Computed values

monoclinic magnesium formate dihydrate (C<sub>2</sub>H<sub>6</sub>MgO<sub>6</sub>) (P2<sub>1</sub>/c, No. 14) was studied in r2SCAN+rVV10, where its Mg RMS displacement per axis at 0 K equals 0.056 Å, its H RMS displacement per axis at 0 K equals 0.143 Å, its C RMS displacement per axis at 0 K equals 0.067 Å and its O RMS displacement per axis at 0 K equals 0.072 Å.